DFT results

Zr on Hf's site next to interstitial H in monoclinic HfO2 [P21/c] (net spin 1 μB at charge 0 and 0 μB at charge -1, in a metastable form at charge 0) was studied in HISS (remark: one charge is never the lowest (negative U); the host also self-traps holes; such values missed their lab check), where its vertical emission energy for radiative hole capture at charge state -1 equals 1.38 eV and its E_abs for hole photoemission to the valence band from q = 0 (vertical) equals 5.40 eV.